Computed values

AcI2F (R3m) | r2SCAN+rVV10 | E$_{form}$: -2.8 eV/atom
La$_{2}$Ni$_{6}$B (R$\bar{3}$m, No. 166) | r²SCAN | cell volume per atom: 14 Å^3/atom
La$_{8}$ZnSi$_{2}$ (C2/m, No. 12) | r²SCAN | second-order elastic constant C$_{46}$: 1.2 GPa
Y2CoPtSi4 (Amm2) | r²SCAN | calculated band gap: 0.0 eV
Ca$_{2}$IrIn$_{8}$ (P4/mmm, No. 123) | r²SCAN | cell volume per atom: 24 Å^3/atom
Sr$_{2}$HfVO$_{6}$ (C2/m, No. 12) | r2SCAN+U | shear elastic modulus: 93.3 GPa | Young's modulus E: 237 GPa | Poisson's ratio ν: 0.27 | theoretical density: 6.61 g/cc | inverse volume compressibility: 173 GPa | universal anisotropy index (5G_V/G$_{R}$ + K$_{V}$/K$_{R}$ − 6): 0.24
ZnVTeO$_{6}$ (C2/c, No. 15) | r²SCAN | principal EFG component V$_{zz}$ at the Zn site: 4.63 ×10²¹ V/m² | Zn quadrupolar asymmetry parameter η$_{Q}$: 0.68 | absolute value of eQV_zz/h at the zinc nucleus: 13.7 MHz | highest NQR transition frequency for Zn: 3.81 MHz | principal EFG component V$_{zz}$ at the V site: 4.77 ×10²¹ V/m² | V quadrupolar asymmetry parameter η$_{Q}$: 0.27
YPdTl (P$\bar{6}$2m, No. 189) | r²SCAN | interband ε$_{2}$ averaged over 800–2500 nm: 29
MgZr3Fe8 (R3m) | r²SCAN | cell volume per atom: 15 Å^3/atom
SrRhPdSn$_{2}$ (I$\bar{4}$m2, No. 119) | r²SCAN | g(E$_{F}$): 0.59 per eV per atom
C$_{10}$H$_{12}$As$_{2}$Cl$_{4}$O$_{2}$S$_{2}$ (P2$_{1}$/c, No. 14) | r2SCAN+rVV10 | As 4p PDOS per atom integrated over occupied states: 2.1 | mean energy of the filled arsenic 4p states measured from the valence band edge: -4.19 eV | O 2p PDOS per atom integrated over occupied states: 4.1 | mean energy of the filled oxygen 2p states measured from the valence band edge: -5.00 eV | S 3p PDOS per atom integrated over occupied states: 4.1 | mean energy of the filled sulfur 3p states measured from the valence band edge: -2.69 eV
tetragonal NaGdRe4O16·4H2O (No. 118) | r²SCAN | ⟨V$_{Bader}$⟩(Na): 8.7 Å³ | ⟨V$_{Bader}$⟩(Gd): 14.2 Å³ | ⟨V$_{Bader}$⟩(Re): 11.5 Å³ | ⟨V$_{Bader}$⟩(O): 17.7 Å³ | ⟨V$_{Bader}$⟩(H): 1.9 Å³